First-principles data

amorphous ternary oxide containing indium and gallium in a mole ratio of 3 to 1, O atom (neighbours Ga at 1.98 Å (which has 5 O), Ga at 2.03 Å (5 O), In at 2.22 Å (6 O), In at 2.24 Å (6 O)), defect-free, quenched sample 7, 1 eV broadening, energy scale calibrated to ZnO's measured peak by LAK with a full core hole on r2SCAN geometries (remark: such values missed their lab check; a learned potential made the glass) → O K-edge XANES onset energy at σ = 0.25 Mb 532.00 eV, O K-edge XAS intensity-weighted average energy (IWAE, 528–548 eV) 538.58 eV, position of the 1st of 3 absorption peaks at the O K edge 533.9 eV, energy of the 2nd of 3 maxima in the oxygen K-edge X-ray absorption spectrum 536.3 eV, E_peak (O K-edge absorption, peak 3 of 3) 539.6 eV
amorphous ternary oxide containing indium and zinc in a mole ratio of 5 to 1, O atom (of those within 4 Å) whose 1s level changes most at an O vacancy (charge +2) by r2SCAN with a full core hole (remark: such values missed their lab check; a learned potential made the glass; some sites aren't minima in HSE06; some sites include a lasting rearrangement of the glass) → mean O K-edge onset energy of the 8 sites coordinated by 3 In and 1 Zn (at a cross section of 0.25 Mb, 1 eV broadening, aligned to the experimental ZnO peak) 531.35 eV, mean O K-edge NEXAFS onset of the 13 sites having 4 In as bonded neighbours (threshold of 0.25 Mb, spectra broadened by 1 eV and calibrated to the experimental peak of ZnO) 531.34 eV, mean O K-edge centroid energy for 34 sites (528–548 eV window, 1 eV broadening, calibrated against the experimental ZnO peak) 538.18 eV, centre of gravity of the oxygen K-edge X-ray absorption from 528 to 548 eV, with 1 eV broadening and the energy scale set by the measured ZnO peak, smallest of 34 site values 537.60 eV, centre of gravity of the oxygen K-edge X-ray absorption from 528 to 548 eV, with 1 eV broadening and the energy scale set by the measured ZnO peak, largest of 34 site values 538.72 eV, 1σ spread of the O K-edge absorption centroid over 34 sites 0.25 eV
amorphous InGaZnO4 cooled from the melt at 270 K/ps, O atom (neighbours Ga at 1.88 Å (which has 4 O), In at 2.08 Å (5 O), Zn at 2.28 Å (5 O), In at 2.36 Å (6 O)), defect-free, quenched sample 7, 1 eV broadening, energy scale calibrated to ZnO's measured peak by r2SCAN with a full core hole (remark: such values missed their lab check; a learned potential made the glass) → O K-edge XANES onset energy at σ = 0.25 Mb 531.69 eV, O K-edge XAS intensity-weighted average energy (IWAE, 528–548 eV) 538.41 eV, position of the 1st of 3 absorption peaks at the O K edge 533.9 eV, energy of the 2nd of 3 maxima in the oxygen K-edge X-ray absorption spectrum 537.1 eV, E_peak (O K-edge absorption, peak 3 of 3) 540.1 eV
In-Ga-Zn oxide (amorphous, 2:2:1 metal atomic ratio), O atom (neighbours Zn at 1.96 Å (which has 4 O), Zn at 1.97 Å (4 O), In at 2.18 Å (6 O), In at 2.23 Å (5 O)), defect-free, quenched sample 5, 1 eV broadening, energy scale calibrated to ZnO's measured peak by r2SCAN with half a core hole (remark: such values missed their lab check; a learned potential made the glass) → O K-edge XANES onset energy at σ = 0.25 Mb 531.91 eV, O K-edge XAS intensity-weighted average energy (IWAE, 528–548 eV) 538.56 eV, position of the 1st of 2 absorption peaks at the O K edge 533.9 eV, energy of the 2nd of 2 maxima in the oxygen K-edge X-ray absorption spectrum 536.5 eV
amorphous In-Ga oxide (In:Ga = 1:1), O atom (neighbours Ga at 1.91 Å (which has 5 O), In at 2.04 Å (5 O), In at 2.13 Å (6 O)), defect-free, quenched sample 6, 1 eV broadening, energy scale calibrated to ZnO's measured peak by r2SCAN with a full core hole (remark: such values missed their lab check; a learned potential made the glass) → O K-edge XANES onset energy at σ = 0.25 Mb 531.39 eV, O K-edge XAS intensity-weighted average energy (IWAE, 528–548 eV) 538.49 eV, position of the 1st of 3 absorption peaks at the O K edge 533.3 eV, energy of the 2nd of 3 maxima in the oxygen K-edge X-ray absorption spectrum 538.7 eV, E_peak (O K-edge absorption, peak 3 of 3) 543.9 eV
In-Ga-Zn oxide (amorphous, 3:1:2 metal atomic ratio), O atom (neighbours Zn at 1.98 Å (which has 4 O), Zn at 1.99 Å (5 O), In at 2.12 Å (6 O), In at 2.26 Å (5 O)), defect-free, quenched sample 6, 1 eV broadening, energy scale calibrated to ZnO's measured peak by LAK with a full core hole on r2SCAN geometries (remark: such values missed their lab check; a learned potential made the glass) → O K-edge XANES onset energy at σ = 0.25 Mb 531.84 eV, O K-edge XAS intensity-weighted average energy (IWAE, 528–548 eV) 538.31 eV, position of the 1st of 3 absorption peaks at the O K edge 535.2 eV, energy of the 2nd of 3 maxima in the oxygen K-edge X-ray absorption spectrum 537.6 eV, E_peak (O K-edge absorption, peak 3 of 3) 543.5 eV
amorphous ternary oxide containing gallium and zinc in a mole ratio of 2 to 1, mean spectrum of 8 random O atoms, defect-free, quenched sample 2, 1 eV broadening, energy scale calibrated to ZnO's measured peak by r2SCAN with half a core hole (remark: such values missed their lab check; a learned potential made the glass) → O K-edge XANES onset energy at σ = 0.25 Mb 532.54 eV, O K-edge XAS intensity-weighted average energy (IWAE, 528–548 eV) 539.12 eV, X-ray energy at which the O K-edge absorption has its only peak 536.0 eV
amorphous In-Ga oxide (In:Ga = 1:5), O atom (neighbours Ga at 1.86 Å (which has 4 O), Ga at 1.88 Å (5 O), Ga at 2.10 Å (5 O)), defect-free, quenched sample 2, 1 eV broadening, energy scale calibrated to ZnO's measured peak by r2SCAN with half a core hole (remark: such values missed their lab check; a learned potential made the glass) → O K-edge XANES onset energy at σ = 0.25 Mb 532.58 eV, O K-edge XAS intensity-weighted average energy (IWAE, 528–548 eV) 539.30 eV, position of the 1st of 3 absorption peaks at the O K edge 534.7 eV, energy of the 2nd of 3 maxima in the oxygen K-edge X-ray absorption spectrum 538.7 eV, E_peak (O K-edge absorption, peak 3 of 3) 546.0 eV
In-Ga-Zn oxide (amorphous, 2:3:1 metal atomic ratio), O atom (neighbours Zn at 1.92 Å (which has 4 O), Ga at 1.95 Å (4 O), In at 2.19 Å (5 O), In at 2.46 Å (6 O); 2.85 Å from the defect) at an O vacancy (charge 0; the missing O was bonded to 1 In and 2 Ga; nearest metals Ga at 1.6 Å, In at 1.7 Å, Ga at 2.2 Å, Zn at 2.9 Å and In at 3.1 Å), 1 eV broadening, energy scale calibrated to ZnO's measured peak by LAK with a full core hole on r2SCAN geometries (remark: such values missed their lab check; a learned potential made the glass) → O K-edge XANES onset energy at σ = 0.25 Mb 531.94 eV, O K-edge XAS intensity-weighted average energy (IWAE, 528–548 eV) 538.02 eV, position of the 1st of 3 absorption peaks at the O K edge 533.0 eV, energy of the 2nd of 3 maxima in the oxygen K-edge X-ray absorption spectrum 536.1 eV, E_peak (O K-edge absorption, peak 3 of 3) 540.7 eV
amorphous In-Ga-Zn oxide (In:Ga:Zn = 5:1:6), O atom (neighbours Zn at 1.97 Å (which has 4 O), In at 2.20 Å (3 O), In at 2.23 Å (6 O), In at 2.41 Å (6 O); 2.62 Å from the defect) at an O vacancy (charge 0; the missing O was bonded to 1 In and 2 Zn; nearest metals In at 1.3 Å, Zn at 1.7 Å, Zn at 2.7 Å, Zn at 2.8 Å and Zn at 3.2 Å), 1 eV broadening, energy scale calibrated to ZnO's measured peak by r2SCAN with half a core hole (remark: such values missed their lab check; a learned potential made the glass; includes a lasting rearrangement of the glass) → O K-edge XANES onset energy at σ = 0.25 Mb 531.44 eV, O K-edge XAS intensity-weighted average energy (IWAE, 528–548 eV) 537.85 eV, position of the 1st of 3 absorption peaks at the O K edge 533.7 eV, energy of the 2nd of 3 maxima in the oxygen K-edge X-ray absorption spectrum 536.8 eV, E_peak (O K-edge absorption, peak 3 of 3) 545.9 eV
In-Ga-Zn oxide (amorphous, 3:1:1 metal atomic ratio), O atom (neighbours In at 2.07 Å (which has 4 O), Zn at 2.08 Å (4 O), In at 2.16 Å (6 O), In at 2.21 Å (6 O)), defect-free, quenched sample 7, 1 eV broadening, energy scale calibrated to ZnO's measured peak by r2SCAN with half a core hole (remark: such values missed their lab check; a learned potential made the glass) → O K-edge XANES onset energy at σ = 0.25 Mb 531.46 eV, O K-edge XAS intensity-weighted average energy (IWAE, 528–548 eV) 538.57 eV, position of the 1st of 3 absorption peaks at the O K edge 534.1 eV, energy of the 2nd of 3 maxima in the oxygen K-edge X-ray absorption spectrum 537.0 eV, E_peak (O K-edge absorption, peak 3 of 3) 539.6 eV
In-Ga-Zn oxide (amorphous, 1:1:2 metal atomic ratio), O atom (neighbours Zn at 1.83 Å (which has 4 O), Zn at 1.90 Å (4 O), In at 2.04 Å (5 O)), defect-free, quenched sample 6, 1 eV broadening, energy scale calibrated to ZnO's measured peak by r2SCAN with a full core hole (remark: such values missed their lab check; a learned potential made the glass) → O K-edge XANES onset energy at σ = 0.25 Mb 532.06 eV, O K-edge XAS intensity-weighted average energy (IWAE, 528–548 eV) 538.25 eV, position of the 1st of 2 absorption peaks at the O K edge 536.0 eV, energy of the 2nd of 2 maxima in the oxygen K-edge X-ray absorption spectrum 542.1 eV
amorphous In-Zn oxide (In:Zn = 1:5), O atom (neighbours Zn at 1.98 Å (which has 4 O), Zn at 1.98 Å (5 O), Zn at 2.10 Å (4 O), In at 2.22 Å (5 O)), defect-free, quenched sample 1, 1 eV broadening, energy scale calibrated to ZnO's measured peak by r2SCAN with a full core hole (remark: such values missed their lab check; a learned potential made the glass) → O K-edge XANES onset energy at σ = 0.25 Mb 531.85 eV, O K-edge XAS intensity-weighted average energy (IWAE, 528–548 eV) 538.49 eV, position of the 1st of 3 absorption peaks at the O K edge 534.2 eV, energy of the 2nd of 3 maxima in the oxygen K-edge X-ray absorption spectrum 540.5 eV, E_peak (O K-edge absorption, peak 3 of 3) 543.1 eV
amorphous ternary oxide containing indium and gallium in a mole ratio of 1 to 2, O atom (neighbours Ga at 1.81 Å (which has 4 O), Ga at 1.88 Å (5 O), In at 2.14 Å (6 O)), defect-free, quenched sample 6, 1 eV broadening, energy scale calibrated to ZnO's measured peak by r2SCAN with half a core hole (remark: such values missed their lab check; a learned potential made the glass) → O K-edge XANES onset energy at σ = 0.25 Mb 532.51 eV, O K-edge XAS intensity-weighted average energy (IWAE, 528–548 eV) 539.40 eV, position of the 1st of 4 absorption peaks at the O K edge 534.4 eV, energy of the 2nd of 4 maxima in the oxygen K-edge X-ray absorption spectrum 536.3 eV, E_peak (O K-edge absorption, peak 3 of 4) 539.7 eV, energy position of peak 4 of 4 in the O K-edge X-ray absorption near-edge structure 545.1 eV
In-Ga-Zn oxide (amorphous, 1:4:1 metal atomic ratio), O atom (neighbours Ga at 1.82 Å (which has 4 O), Ga at 1.87 Å (5 O), Zn at 1.94 Å (4 O)), defect-free, quenched sample 6, 1 eV broadening, energy scale calibrated to ZnO's measured peak by LAK with a full core hole on r2SCAN geometries (remark: such values missed their lab check; a learned potential made the glass) → O K-edge XANES onset energy at σ = 0.25 Mb 532.22 eV, O K-edge XAS intensity-weighted average energy (IWAE, 528–548 eV) 538.72 eV, position of the 1st of 4 absorption peaks at the O K edge 535.6 eV, energy of the 2nd of 4 maxima in the oxygen K-edge X-ray absorption spectrum 538.8 eV, E_peak (O K-edge absorption, peak 3 of 4) 541.7 eV, energy position of peak 4 of 4 in the O K-edge X-ray absorption near-edge structure 544.1 eV
amorphous ternary oxide containing indium and zinc in a mole ratio of 2 to 1, O atom (neighbours Zn at 1.91 Å (which has 4 O), In at 2.09 Å (6 O), In at 2.18 Å (6 O), In at 2.64 Å (5 O)), defect-free, quenched sample 6, 1 eV broadening, energy scale calibrated to ZnO's measured peak by r2SCAN with a full core hole (remark: such values missed their lab check; a learned potential made the glass) → O K-edge XANES onset energy at σ = 0.25 Mb 531.70 eV, O K-edge XAS intensity-weighted average energy (IWAE, 528–548 eV) 538.02 eV, position of the 1st of 3 absorption peaks at the O K edge 534.4 eV, energy of the 2nd of 3 maxima in the oxygen K-edge X-ray absorption spectrum 536.0 eV, E_peak (O K-edge absorption, peak 3 of 3) 539.3 eV